According to GGA-PBEsol, Fe substituting for Pt in TaPtCuZn (F-43m) (1 in 8) has a D(E) averaged from about 0.4 eV below to about 0.4 eV above E_F of 0.498 states/eV per atom.